Calculated properties

## FePTe3, 2D sheet, in-plane uniaxial ε = +4%, ⊥ shortest lattice translation
PET-MAD-S 1.6 (machine-learned potential) results
energy relative to the unstrained cell: 11.90 meV/atom
uniaxial stress, positive in tension: 2.459 N/m